crystal; space group; case; theory; remark; result
α-cristobalite SiO2(101) with 4.9 single silanols per nm²; -; reaction OH* + MeSO3H → O3SMe* + H2O (surface group's replacement), 1.63 nm² cell; r2SCAN+rVV10; not checked against measurements; "ΔE‡ (from the adsorbed state) 0.91 eV; apparent barrier referenced to separated reactants -0.12 eV; Ea,rev (from adsorbed products) 0.71 eV"
gas-phase reaction Ru(dmap)3 → Ru(dmap)2 + dmap; -; dmap: 1-dimethylamino-2-propoxo; ωB97M(2)//PBE0-D3(BJ); "not checked against measurements; a ground state's spin is unsure"; ΔH_diss(298 K) of the bond 300.6 kJ/mol
gaseous Ti(C5Me5)(OMe); -; name: methoxo(pentamethylcyclopentadienyl)titanium; ωB97X-D3(BJ); -; zero point energy (ZPE) 7.191 eV
a (110) superlattice of rock-salt MgO and BeO; -; 2 and 2 cation planes in turn, stress-free, space group P1; HSE06 on r2SCAN+rVV10 geometries; "not checked against measurements; the rock-salt cell is probably only metastable"; theoretical energy gap 6.56 eV
a-InGaZnO (In:Ga:Zn = 3:1:2); -; "H atom (neighbours In at 1.74 Å (which has 4 O); nearest O at 2.53 and 2.82 Å) at interstitial H (charge -1; as H on metal; nearest metals In at 1.7 Å, Ga at 2.9 Å, In at 3.0 Å, In at 3.4 Å and In at 3.4 Å)"; LAK on r2SCAN geometries; "such values missed their lab check, which had only other elements; a learned potential made the glass; usually not the lowest form at this charge"; "²H NMR quadrupolar coupling parameter C_Q 0.062 MHz; electric field gradient asymmetry parameter 0.07"
amorphous InGaZnO4 of low density (4.75 g/cm³); -; "O atom (bonded to 1 In, 1 Ga and 1 Zn; 3.30 Å from the defect) at interstitial H (charge -1; as a hydroxyl; nearest metals Ga at 2.4 Å, Zn at 2.6 Å, In at 2.6 Å, Ga at 3.0 Å and Ga at 3.1 Å)"; LAK on r2SCAN geometries; "such values missed their lab check; a learned potential made the glass; metals trap two of the electrons, and in HSE06 such forms are almost never as stable as charge +1; includes a lasting rearrangement of the glass"; ¹⁷O quadrupole coupling constant (C_Q) 3.22 MHz
graphene-supported Ni_6 cluster; -; adsorbed without reacting with the surface; r2SCAN+rVV10; this method missed its lab check; energy of the heaped or upright form less the flat-lying form -1.93 eV
perovskite modification of SrSnO3; -; (111) layer, +2% equibiaxial strain, P21/c monodomain, pc axes a ≤ b ≤ c, constant-strain conditions at 0 K; GGA-PBEsol; not checked against measurements; "lowest eigenvalue of ε(0) 16.4; intermediate principal static dielectric constant 18.3; largest eigenvalue of the static dielectric tensor 19.9"
vacancy-compensated La-doped Pca2₁ Hf0.5Zr0.5O2, La on 6.25% of cation sites and vacancies on 1.56% of O sites; -; (111) film, 0% biaxial strain, Hf15Zr15La2O63 SQS cell, single domain, axis 1 = long axis, axis 3 ∥ P (fluorite reference); r2SCAN+rVV10; -; "clamped-ion piezoelectric coefficient e33 0.60 C/m2; internal-strain contribution to the piezoelectric constant e33 -2.08 C/m2; frozen-ion elastic constant C33 421 GPa"
reaction ZrBr3* → ZrBr2* + Br* on Si-terminated ZrSi2(021) (axes c < a < b); -; -; r2SCAN+rVV10//rev-vdW-DF2; this method puts whole depositions too far uphill; reaction energy E_rxn, non-interacting separate adsorbates -0.16 eV
4H-SiC; P63mc; B on Si's site next to interstitial C, 4H polytype, charge -1, on the Si site with 4 C at 1.88 to 1.89 Å, atom: C with 1 B at 1.57 Å and 3 Si at 1.83 to 1.93 Å, 1.6 Å from the defect; HSE06 ΔSCF on r2SCAN geometries; such values missed their lab check; "carbon 1s core-electron binding energy minus its value at the same site in the defect-free lattice -0.78 eV; ΔEB(C 1s) relative to the perfect-crystal C site average -0.75 eV"
clean (0001) facet of Ru; -; "reaction Ru(EtCp)(dmpd) → C14H19Ru* + H* (by C-H scission; Ru(EtCp)(dmpd) = (2,4-dimethylpentadienyl)(ethylcyclopentadienyl)ruthenium) at a full inhibitor layer of butanethiol (bound by BuSH → C4H9S* + ½ H2; 5.7 per nm²), less one molecule per cell,, slab cell with a surface area of 1.57 nm²"; r2SCAN+rVV10; "not checked against measurements; a higher saddle may lie on the way"; "transition-state energy referenced to the reactants at infinite separation 1.82 eV; barrier height measured from the adsorbed state 2.45 eV; inhibitor-induced shift in transition-state energy (inhibited minus uninhibited surface, each at its best site) 3.47 eV"
gaseous AsH2(NEt2); -; name: (diethylamino)arsine; ωB97M-V//ωB97X-D3(BJ); "not checked against measurements; the ion is at best metastable"; "adiabatic ionisation energy 7.54 eV; electron affinity (adiabatic) -0.63 eV"
gas-phase reaction Mg(acac)2(OH2) → Mg(acac)2 + H2O; -; acac: acetylacetonato; a collision-limit estimate on r2SCAN-D4//PBE0-D3(BJ); not checked against measurements; "log10(k∞,max/s⁻¹) at 200 °C 11.3; log10(k∞,max/s⁻¹) at 300 °C 12.2; log10(k∞,max/s⁻¹) at 400 °C 12.7"
Al2O3/In-terminated InAs(001); -; "O atom (bonded to 4 Al at 1.78 to 2.28 Å; 3.1 Å into the amorphous Al2O3 from the interface) in a stack"; HSE; one small model of the interface; IAO partial charge on O in the ground state -0.90 e
amorphous In2O3 containing an O_i defect; -; O_a–O_b peroxo species when q = 0, r(O_a–In) = 2.16, 2.22 Å, r(O_b–In) = 2.11, 2.33, 2.53 Å; r²SCAN; "a learned potential made the glass; not checked against measurements, and a related check on crystals missed; a single hole may be bound too weakly; one site in one model"; "transition level ε(0/−) measured down from the CBM 0.17 eV; transition level ε(−/2−) measured down from the CBM 0.35 eV; transition level ε(0/−) measured from the VBM 0.91 eV; transition level ε(−/2−) measured from the VBM 0.73 eV"
α-Al2O3; -; Si_Al, charge 0, spin 1/2, about C3 symmetry, nucleus: Al with 6 O at 1.85 to 1.97 Å, 3.14 Å from the atom with the most spin, mean of 3 alike; PBEsol on HSE06 geometries; this charge is never the stable one; "aluminum-27 nuclear quadrupole coupling eQV_zz/h 1.81 MHz; Voronoi atomic spin population ρ 0.003 electrons"
Ge; -; Li_Ge, q = -1, spin state 2S = 2; GGA-PBEsol; "rough, as its electronic state depends on the k-points; the host's gap nearly or wholly closes in this functional; rough, as an atom is too loosely held to be harmonic"; "on-site force constant of Li along the softest direction 4.6 eV/Å²; on-site force constant of Li along the intermediate principal axis 4.6 eV/Å²; maximum principal value of the onsite force-constant tensor Φii of the lithium atom 5.1 eV/Å²"
4-formula-unit SrTiO3 perovskite supercell with 1 La substituted for Sr and 1 Al for Ti; -; lowest-energy configuration found, (001) film under +2% biaxial strain, space group P1, pseudocubic axes with a ≤ b, single domain, constant strain, 0 K; r2SCAN+rVV10 with PBEsol's Born charges and ε∞; "this method missed its lab check; functionals disagree on how polar it is; for one orientation of the dopants; the cell is polar, so this may be a frozen ferroelectric's response; omits the quantum motion that keeps real SrTiO3 non-polar"; "large-signal out-of-plane permittivity over ±1 MV/cm 51.3; change in out-of-plane polarization from 0 to 1 MV/cm, for the stiffer sign of the field 4.43 μC cm⁻²; energy-storage density W at 1 MV/cm normal to the film in the stiffer sense 2.20 J/cm³"
wurtzite BeO; P63mc, No. 186; H_i; DD-RSH-CAM; -; "closest hydrogen–oxygen distance, charge state +1 0.94 angstrom; closest hydrogen–beryllium distance, charge state -1 1.43 angstrom"
gas-phase insertion TS for WF6 + SiH2 → W(SiH2F)F5; -; singlet reaction channel; ωB97X-D3(BJ); -; "length of the breaking W–F bond 1.91 angstrom; Mayer bond order of the breaking W–F bond 0.80; forming W–Si bond length 3.34 angstrom; Mayer bond order of the forming W-Si bond 0.15; forming Si–F bond length 2.19 angstrom; Mayer bond order of the forming Si-F bond 0.21"
near-interfacial V_O defect with one H atom added, a-HfO2 on a-InGaZn4O7; -; 5.4 Å into the a-HfO2 from interface 1; TASK; "one site in one model; one charge is only metastable; the passivant doesn't stay bonded at the defect; the defect moves or rebonds away from this site; the same calculation in HSE06 missed its lab check"; (+3/+1) charge transition level above the a-InGaZn4O7 VBM 2.96 eV
reaction [NbOCl(OH)2(H2O)2](aq) ⇌ [NbOCl(OH)3(H2O)]⁻(aq) + H⁺(aq); -; -; ωB97M-V/SMD//B3LYP-D4 with 12 explicit outer waters; "this method missed its lab check; the method's mean absolute error on like measurements is 1.6 log units"; "acidity constant pK_a at 25 °C 1.5; ΔrG⦵(25 °C) 8.6 kJ/mol"
PtS2 monolayer on a polar CuInP2S6 monolayer; -; √3×√3/1×1 supercell, twist angle 30°, polar layer strained to match, its polarization pointing toward PtS2, which is on its Cu side; rev-vdW-DF2 with spin-orbit coupling; not checked against measurements; "valence band maximum relative to the vacuum above (at 0.67 of the way from Γ to M in the supercell's folded zone) -6.008 eV; share of the VBM partial charge density in layer 1 from the bottom 54 %; share of the VBM partial charge density in layer 2 from the bottom 46 %; conduction band minimum relative to the vacuum above (at 0.67 of the way from Γ to K in the supercell's folded zone) -4.786 eV; CBM weight on layer 1 from the bottom 8 %; CBM weight on layer 2 from the bottom 92 %"
second intermediate in the aqueous cleavage of the Si-Si bond of Si(OH)3-SiH3 (a cluster model of silicon) by F⁻; -; "3 further explicit waters, etchant at 1 mol/L, associative path; at this point: with the bond broken and a new group on the center"; ωB97M-V/SMD//B3LYP-D4; -; "IAO charge on the central Si atom 1.98 e; q_IAO(leaving Si) -0.23 e; Wiberg bond order (WBO) of the new silicon–fluorine bond 0.60"
cubic Sc2O3; -; Mo_Sc, at the 8a Wyckoff position with 6 O nearest neighbours, average distance 2.12 Å; HSE; "less sure for a partly filled d or f shell; the host's gap may be too narrow"; "transition level ε(0/−) measured from the VBM 5.49 eV; transition level ε(0/−) measured down from the CBM 0.22 eV"
InGaZnO4 (R3m) with Sb on 11.1% of the Ga sites (1.4×10²¹ cm⁻³); -; crystal with Ga and Zn in separate layers, periodic array of neutral dopants, at the undoped r2SCAN lattice, no spin-orbit coupling; HSE06 on r2SCAN geometries; "not checked against measurements; the conduction band edge is ill-defined"; "ΔEC on doping, lowest sublevel of the split edge -1.208 eV; spectral weight of the lowest sublevel of the split CBM 55 %; change in energy on doping of the second-lowest level arising from the conduction band edge splitting 0.813 eV; spectral weight carried by the second-lowest level arising from the conduction-band-edge splitting 44 %"
Heusler ScCu2In; -; -; r²SCAN; not checked against measurements; "closed hole pocket share of the Fermi surface area 58 %; closed electron pocket share of the Fermi surface area 42 %"
reaction CN* → C* + N* on N/Ti-terminated TiN(100); -; -; RPBE//rev-vdW-DF2; a much lower path may exist; activation energy from the adsorbed reactant 3.77 eV
gas-phase reaction Cd(OH) → Cd + OH; -; -; PBE0-D3(BJ); -; "d_reactant(Cd-O), leaving ligand 2.042 angstrom; summed Wiberg-Mayer bond order to the departing ligand 0.54; relaxed force constant of the dissociating bond 197 N/m; net Bader charge on the leaving group in the reactant -0.58 e; unrelaxed electronic dissociation energy 141 kJ/mol"
tetragonal GeO2; -; N_O, -1 charge state, excluding phonon scattering by free carriers, isotropic average; PBEsol (partly with r2SCAN force constants) + T-matrix and Boltzmann transport; "the same calculation in r2SCAN missed its lab check on dopants that give free carriers; the defect's scattering is probably a little low"; defect density required to reduce the lattice thermal conductivity by 10% at 300 K 2.7e+20 cm^-3
H_i defect in amorphous In-Ga-Zn oxide, cation ratio In:Ga:Zn = 4:1:1; -; 28 sampled electron trap sites, EF at the CBM; r²SCAN; a learned potential made the glass; share of sites most stable in charge state +1 100 %